Computed values

compound	space group	case	theory	remark	result
gas-phase dissociative ionization e⁻ + BMeBr → BMe⁺ + Br + 2 e⁻	-	-	r²SCAN-D4//ωB97X-D3(BJ)	not checked against measurements	thermochemical onset at 0 K 12.12 eV
amorphous HfO$_{2}$ film surface with an areal OH density of 6.7/nm²	-	reaction O-[C6H11]* + Hf(NMe2)4 → O-Hf(NMe2)3* + [C6H11]NMe2 (Hf(NMe2)4 = tetrakis(dimethylamido)hafnium) at a full inhibitor layer of 3-hexyne (bound by hexyne + H* → C6H11*; 2.5 per nm²), less one molecule per cell,, 1.19 nm² cell, gas at 10 Pa	transition-state theory on rev-vdW-DF2//r²SCAN+rVV10	not checked against measurements; an unconfirmed saddle; one patch of a glass that a learned potential made; the separated products may be too high; with estimated vibrations	log10 of net reaction events per site per second at 150 °C, disregarding competing reactions -12.2; log10 of net reaction events per site per second at 250 °C, disregarding competing reactions -11.2; log10 of net reaction events per site per second at 350 °C, disregarding competing reactions -10.6
InGaZnO4	P2/m	F on O's site next to interstitial F, Ga and Zn ordered in rows, charge +2, spin 1, on the O site with 2 Ga and 2 Zn at a mean 1.99 Å, about C1 symmetry, nucleus: Ga with 5 O at 1.87 to 2.07 Å, 1.94 Å from the atom with the most spin	HSE	the defect's images may have set the spin's place	C$_{Q}$(⁶⁹Ga) 19.7 MHz; η 0.63; local spin population from Voronoi analysis -0.009 electrons; atomic s spin population ρ$_{s}$ (PAW sphere) -0.004 electrons; p contribution to the site's PAW-sphere spin magnetisation -0.008 electrons
W	Im-3m	in compression along [110], other stresses relaxed	r²SCAN	-	d$_{min}$(W–W) at peak stress (neighbor pairs of the unstrained lattice) 2.6 Å; largest separation of initially neighboring tungsten atoms at the highest stress reached 3.36 Å
conversion of HCl and Si(OH)(NH$_{2}$)$_{2}$(NHSiH$_{3}$) to SiH$_{3}$(NH$_{2}$) and SiCl(OH)(NH$_{2}$)$_{2}$ in an aqueous medium	-	undissociated molecules at 1 mol/L in pure water, no explicit solvent	ωB97M-V/C-PCM//B3LYP-D4	checked against only a few measurements	ΔG at 25 °C -37.7 kJ mol⁻¹
gaseous InMe(NMe2)2⁻	-	doublet, anion of: bis(dimethylamido)(methyl)indium	ωB97X-D3(BJ)	-	In(center)–C(ligand) distance 2.212 Å; In(center)–N(ligand) distance 2.136 Å; smallest C–In–N bond angle 107 deg; widest C–In–N angle 108 deg; angle between two In–N bonds 103 deg
In vacancy near the interface of amorphous Al$_{2}$O$_{3}$ on bixbyite In$_{2}$O$_{3}$(001)	-	3.7 Å into the bixbyite In2O3 from interface 1	r²SCAN	one site in one model; the same calculation in HSE06 missed its lab check	0/-2 ionization level above the VBM of bixbyite In$_{2}$O$_{3}$ 1.00 eV; 0/-3 ionization level above the VBM of bixbyite In$_{2}$O$_{3}$ 1.04 eV
amorphous SiO$_{2}$ film surface with an areal OH density of 4.1/nm²	-	tricarbonyl(trimethylenemethane)ruthenium adsorbed on a full inhibitor layer of butyltrihydroxysilane (bound by Si(nBu)(OH)3 + H* → SiC4H11O2* + H2O; 2.8 per nm²), 1.45 nm² cell	ωB97M-V//r²SCAN+rVV10	not checked against measurements; one patch of a glass that a learned potential made; the slab has a lower form	molecular adsorption energy, E(surface + molecule) − E(surface) − E(molecule) -0.76 eV
reaction Al(CH3CH(CH2)CH3)(Me-amd)* → Al(Me-amd)* + CH3CH(CH2)CH3* on Al-terminated θ-CuAl2(001)	-	Me-amd: N,N'-dimethylacetamidinate	RPBE//rev-vdW-DF2	-	activation barrier relative to the adsorbed reactant 0.79 eV
α-PbO$_{2}$-structured TiO$_{2}$ with 2 Ti replaced by Sc and 2 O replaced by F in a cell of 8 formula units	-	lowest arrangement found, stress-free	LDA	the same calculation in r2SCAN+rVV10 missed its lab check; these methods wrongly put other TiO2 phases below rutile; the α-PbO2-type cell's phonons weren't tested	energy difference ΔE relative to the rutile structure -34.4 meV per formula unit
splitting of Si(OH)F$_{2}$–CH$_{3}$ (a cluster mimicking low-k organosilica) at the Si–C bond by OH⁻ under aqueous conditions	-	3 further explicit waters, etchant at 1 mol/L, associative path	ωB97M-V/C-PCM//B3LYP-D4	this method missed its lab check	Gibbs free energy barrier at 25 °C (largest rise from the reactants or any preceding minimum) 147.6 kJ mol⁻¹; log10(k$_{Eyring}$/s⁻¹) per bond at 25 °C with 1 mol/L etchant -13.1
Al	Fm-3m, #225	brittle cleavage along a (111) sheet of W solutes occupying Al lattice sites, 3.63 W per nm² or 1 per 4 primitive cells of the plane, neutral cell, cut between atomic planes 2.30 Å apart	RPBE on rescaled r²SCAN geometries	not checked against measurements	Griffith work of fracture after relaxation (both fracture surfaces together) 1.842 J/m^2